Calculated properties

rSCAN run on As3In4P (Amm2, orthorhombic) finished: cell volume per atom = 28 Å³ per atom
r2SCAN+D3(BJ) run on Re2S4Se2Ti (P3m1, trigonal), at 2 GPa finished: volume strain ε_V = -4.142 %
HSE06+D3 run on AtBr3Si (Pmn21, orthorhombic) finished: effective mass of electrons = 0.70 m_e
HSE06 hybrid DFT run on Co2Ta (Fd-3m, cubic), spin-restricted finished: near-Fermi-level density of states (DOS, window half-width ≈ 0.2 eV) = 0.691 states/eV per atom
r2SCAN meta-GGA run on C4H12Cl2CoN20 (P4nc, tetragonal), at 16 GPa (remark: doubtful) finished: effective mass of electrons = 2.56 m_e
HSE06 hybrid DFT run on AgCaSi2Zn (C2, monoclinic) (remark: doubtful: it includes the strain energy of another functional's geometry) finished: ΔH_f = -0.3 eV per atom
DFT (PBEsol) run on Co2NiPt4Ru (P2/m, monoclinic) finished: volumetric mass density = 16.56 g/cc, mean nearest-neighbour distance = 2.630 Å, a = 4.595 Å, cell parameter along the b axis = 2.670 Å, lattice parameter c = 8.800 Å, β (conventional cell) = 100.7 degrees
optPBE-vdW run on Mg2SnTe4 (I-42m, tetragonal) finished: cell volume per atom = 37 Å³ per atom